[HLE17] HfAuAl [F-43m]: average electron effective mass = 0.27 m_e
[DFT-r2SCAN] Ag2MnSnS4 [#121]: average electron effective mass = 0.17 m_e
[DFT-r2SCAN] LiMgRhH6 [#216]: average electron effective mass = 0.49 m_e
[r2SCAN-L] Cd2AsBr [#122]: average electron effective mass = 0.10 m_e
[DFT-r2SCAN] MgCd3S2Se2 [#42]: average electron effective mass = 0.17 m_e
[EV93] ordered Rb0.8Li0.2I [#166]: average electron effective mass = 0.38 m_e
[DFT-HSE06] BaSr2Zn3O6 [C2]: average electron effective mass = 0.38 m_e
[MS0] BeBiO3 [#146]: average electron effective mass = 1.75 m_e
[DFT-r2SCAN] InAl2NP2 [#44]: average electron effective mass = 0.19 m_e
[DFT-r2SCAN] LiGaSeS [#24]: average electron effective mass = 0.32 m_e
[DFT-HSE06] LiCu2SbS4 [I-42m]: average electron effective mass = 0.27 m_e
[DFT-PBEsol] Ag2InAlS2Se2 [#1]: average electron effective mass = 0.11 m_e